Calculated properties

wurtzite Al0.67Sc0.33N carrying Be on the cation sublattice at 8.33% site occupancy and O on the anion sublattice at 8.33% site occupancy (fully relaxed, single Al28Sc16Be4N44O4 SQS) was studied in r2SCAN+rVV10, where its density equals 3.339 g/cm³, its effective polar phonon frequency (perpendicular to c) equals 602 cm-1 and its effective polar phonon frequency (along c) equals 452 cm-1.

Within r2SCAN+rVV10, wurtzite AlN with Ca on 16.7% of the cation sites and Hf on 16.7% of the cation sites ((0001) film at -1% biaxial strain, one quasi-random Al32Ca8Hf8N48 cell) is found to have a density of 4.740 g/cm³, an effective polar phonon frequency (perpendicular to c) of 572 cm-1 and an effective polar phonon frequency (along c) of 485 cm-1.

Within r2SCAN+rVV10, dual cation-doped m-HfO2 (P21/c) with Al on 12.5% and Ge on 6.25% of cation sites and charge-compensating vacancies on 3.12% of O sites (fully relaxed, single Hf26Al4Ge2O62 SQS) is found to have a density of 9.139 g/cm³ and an effective polar phonon frequency of 328 cm-1.

Randomly placed Al vacancies in Al3Ti in I4/mmm (D022 structure, 12.0 per 100 lattice sites, or 16% of the Al sites) was studied in PBEsol (remark: the lattice partly rebuilt itself on relaxing; a cell changed shape, which a film might not allow; not fully relaxed), where its density equals 3.27 g/cm³ and its volume change from the perfect crystal with as many sites (uncertain by 0.5 points or more) equals -5.7 %.

Within r2SCAN+rVV10, amorphous GeSe2 (remark: a learned potential made the glass) is found to have a density of 4.15 g/cm³.

Randomly distributed H_N substitutional defects in HfN in Fm-3m (defect-to-lattice-site ratio 5.8:100, corresponding to 12% of the nitrogen positions) was studied in PBEsol, where its density equals 14.0 g/cm³ and its volume change from the perfect crystal with as many sites (uncertain by 0.5 points or more) equals -0.1 %.

polar orthorhombic (Pca21) ZrO2 with Ba on 3.12% of the cation sites and compensating vacancies on 1.56% of the O sites (fully relaxed, single Zr31BaO63 SQS) was studied in r2SCAN+rVV10, where its density equals 6.025 g/cm³ and its effective polar phonon frequency equals 300 cm-1.

Within r2SCAN+rVV10, P42/nmc-phase Hf0.5Zr0.5O2 whose cation sites are 6.25% Er and whose O sites are 1.56% vacant, the vacancies compensating the dopant (film constrained in plane to the (111) net of the polar phase, biaxially strained by -2%, own lowest-energy orientation, alloy modeled by one Hf15Zr15Er2O63 SQS) (remark: the tetragonal cell is distorted, and is tetragonal only on average) is found to have a density of 8.362 g/cm³ and an effective polar phonon frequency of 242 cm-1.

monoclinic La:ZrO2 (space group P21/c) with 6.25% La on the cation sublattice, 1.56% compensating vacancies on the O sublattice and sequential dopant filling of adjacent cation layers perpendicular to the polar phase's c axis (relaxed lattice, Zr30La2O63 simulation cell) was studied in r2SCAN+rVV10, where its density equals 5.856 g/cm³ and its effective polar phonon frequency equals 336 cm-1.

Within r2SCAN+rVV10, polar orthorhombic (Pca21) HfO2 with Mg on 9.38% of the cation sites and compensating vacancies on 4.69% of the O sites (fully relaxed, single Hf29Mg3O61 SQS) is found to have a density of 9.827 g/cm³ and an effective polar phonon frequency of 291 cm-1.

solid Sn(C7H15N2O)2 (C7H15N2O has SMILES CN(C)C([O-])=NC(C)(C)C) (molecular solid, space group: P-1, formula units per primitive cell: 2) was studied in rev-vdW-DF2, where its density equals 1.503 g/cm³ and its lowest optical phonon wavenumber at Γ equals 35 cm-1.

Within r2SCAN+rVV10, Y-substituted m-phase ZrO2 (P21/c) with an Y cation fraction of 6.25% and a compensating O-vacancy fraction of 1.56% (film constrained in plane to the (001) net of the polar phase, biaxially strained by +2%, own lowest-energy orientation, alloy modeled by one Zr30Y2O63 SQS) is found to have a density of 5.711 g/cm³ and an effective polar phonon frequency of 346 cm-1.